Computed values

HSE06 predicts that Zr3TiSe8 in Cmmm has a volume per atom of 25.5 Å^3/atom. PET-OMAD-S (machine-learned potential) predicts that CuHg2ScSe4 in Cm has a volume per atom of 25.8 Å^3/atom. r²SCAN gives Ir1 Ta4 Zn3 in #47 a lowest zone-centre optic mode frequency (negative when imaginary) of 91.82 1/cm. GLLB-SC predicts that N in #194 (remark: doubtful) has a direction-averaged hole mass mh (harmonic mean) of 3.986 m₀.